GaN with 8.33% cation-site Gd doping in the layered-hexagonal (h-BN-type) phase, layers held planar (εxx = εyy = +1% referred to the wurtzite phase's (0001) plane, one SQS realization, Ga44Gd4N48) was studied in HSE06 on r²SCAN+rVV10 geometries (remark: not checked against measurements; 4f levels left out), where its highest filled level relative to the wurtzite film's (aligned at the anions) equals 0.35 eV and its lowest empty level relative to the wurtzite film's (aligned at the anions) equals 0.20 eV.
Within HSE06 on r²SCAN+rVV10 geometries, GaN with 8.33% cation-site B doping in the layered-hexagonal (h-BN-type) phase, layers held planar (εxx = εyy = -2% referred to the wurtzite phase's (0001) plane, one SQS realization, Ga44B4N48) (remark: not checked against measurements) is found to have a highest filled level relative to the wurtzite film's (aligned at the anions) of -0.32 eV and a lowest empty level relative to the wurtzite film's (aligned at the anions) of -0.55 eV.
AlN with 16.7% cation-site La doping in the layered-hexagonal (h-BN-type) phase, layers held planar (εxx = εyy = 0% referred to the wurtzite phase's (0001) plane, one SQS realization, Al40La8N48) was studied in HSE06 on r²SCAN+rVV10 geometries (remark: not checked against measurements), where its highest filled level relative to the wurtzite film's (aligned at the anions) equals 0.32 eV and its lowest empty level relative to the wurtzite film's (aligned at the anions) equals -0.40 eV.
AlN with 8.33% cation-site Lu doping in the layered-hexagonal (h-BN-type) phase, layers held planar (εxx = εyy = -2% referred to the wurtzite phase's (0001) plane, one SQS realization, Al44Lu4N48) was studied in HSE06 on r²SCAN+rVV10 geometries (remark: not checked against measurements), where its highest filled level relative to the wurtzite film's (aligned at the anions) equals 1.39 eV and its lowest empty level relative to the wurtzite film's (aligned at the anions) equals 0.13 eV.
layered hexagonal (held flat) GaN with Sc on 25% of the cation sites (clamped to the wurtzite phase's (0001) plane at +2% biaxial strain, one quasi-random Ga36Sc12N48 cell) was studied in HSE06 on r²SCAN+rVV10 geometries (remark: not checked against measurements), where its highest filled level relative to the wurtzite film's (aligned at the anions) equals 0.64 eV and its lowest empty level relative to the wurtzite film's (aligned at the anions) equals 0.30 eV.
Within HSE06 on r²SCAN+rVV10 geometries, GaN with 33.3% cation-site Sc doping in the layered-hexagonal (h-BN-type) phase, layers held planar (εxx = εyy = +1% referred to the wurtzite phase's (0001) plane, one SQS realization, Ga32Sc16N48) (remark: not checked against measurements) is found to have a highest filled level relative to the wurtzite film's (aligned at the anions) of 0.77 eV and a lowest empty level relative to the wurtzite film's (aligned at the anions) of 0.33 eV.
ZnO with 50% cation-site Mg doping in the layered-hexagonal (h-BN-type) phase, layers held planar (εxx = εyy = -3% referred to the wurtzite phase's (0001) plane, one SQS realization, Zn24Mg24O48) was studied in HSE06 on r²SCAN+rVV10 geometries (remark: not checked against measurements), where its highest filled level relative to the wurtzite film's (aligned at the anions) equals 0.11 eV and its lowest empty level relative to the wurtzite film's (aligned at the anions) equals -0.06 eV.
Within HSE06 on r²SCAN+rVV10 geometries, AlN with 4.17% cation-site B doping in the layered-hexagonal (h-BN-type) phase, layers held planar (εxx = εyy = -1% referred to the wurtzite phase's (0001) plane, one SQS realization, Al46B2N48) (remark: not checked against measurements) is found to have a highest filled level relative to the wurtzite film's (aligned at the anions) of 1.35 eV and a lowest empty level relative to the wurtzite film's (aligned at the anions) of 0.41 eV.